formula & symmetry & theory & result \\
\hline
Sn3NaTe4 & Cmmm, #65 & r2SCAN+rVV10 & density 6.01 g cm⁻³; decomposition energy (negative if stable) 10 meV atom⁻¹; cohesive energy 3.13 eV atom⁻¹; Fermi-level density of states 0.43 per eV per atom \\
Zr2Mn3Ni & P63/mmc & r2SCAN & calculated energy gap 0.00 eV \\